Computed values

r2SCAN predicts that the Zr-Mg-Al compound Zr2MgAl (Pmmm, no. 47) has a computed energy band gap of 0.00 eV.
B1WC predicts that francium lutetium silver bromide (Fr2LuAgBr6) (Fm-3m, no. 225) has a computed energy band gap of 4.04 eV.
HISS gives the Fe-Pt compound FePt5 (Cmmm, no. 65) a computed energy band gap of 0.00 eV.
BEEF-vdW predicts that ordered Hf0.5Zr1.5Cu (P4mm, no. 99) has a computed energy band gap of 0.00 eV.
B1WC predicts that HfNH (F-43m, no. 216) has a computed energy band gap of 3.01 eV.
PBEsol+SOC predicts that CuBi2CrO6 (C2/m) has a computed energy band gap of 0.00 eV.
r2SCAN predicts that the Fe-Ga compound FeGa (Pm-3m, no. 221) has a computed energy band gap of 0.00 eV.
r²SCAN+SOC gives Ge2Si3C3 (P3m1, no. 156) (applied [11-20]–[1-100] shear of +4.5%) a computed energy band gap of 0.00 eV.